Calculated properties

When KMnI3 (Pnma, no. 62) is calculated with r²SCAN+U+rVV10, the E_f is -1.2 eV atom⁻¹.

We ran r2SCAN on half-Heusler TiCoSb and found that its E_f is -0.7 eV atom⁻¹.

When LiMn2Zn2P3 (Imm2, no. 44) is calculated with r²SCAN+rVV10, the E_f is -0.5 eV atom⁻¹.

We ran r2SCAN on Li3TaS4 (P-43m, no. 215) and found that its E_f is -1.3 eV atom⁻¹.

We ran PBE on Cs2LaIO6 (Fm-3m) and found that its E_f is -1.6 eV atom⁻¹.

We ran r²SCAN+rVV10 on NaLiCo2O4 (P63/mmc, no. 194) and found that its E_f is -1.7 eV atom⁻¹.

We ran r2SCAN on Nb2Ni6Be9Ga2 (R-3m) and found that its E_f is -0.3 eV atom⁻¹.

We ran r²SCAN+D4 on C2H5S2Cl9 (P1, no. 1) and found that its E_f is -0.3 eV atom⁻¹.

We ran r2SCAN on Tl4Ca3Mn2S7 (P3m1) and found that its E_f is -1.3 eV atom⁻¹.

When Cr2WN4 (Fd-3m) is calculated with r2SCAN, the E_f is -0.7 eV atom⁻¹.

We ran r2SCAN on C15 CaPd2 (Fd-3m, no. 227) and found that its E_f is -0.7 eV atom⁻¹.

When CaRu2O6 (Imm2, no. 44) is calculated with r²SCAN+rVV10, the E_f is -1.6 eV atom⁻¹.

We ran PBE on CaSiBH (P3m1) and found that its E_f is -0.3 eV atom⁻¹.

We ran r2SCAN on K2MgCdBr6 (C2/m, no. 12) and found that its E_f is -1.6 eV atom⁻¹.

We ran r2SCAN on NaSrCu2F7 (C2/c) and found that its E_f is -2.7 eV atom⁻¹.

We ran PBE on WMoC2 (P63/mmc) and found that its E_f is 0.0 eV atom⁻¹.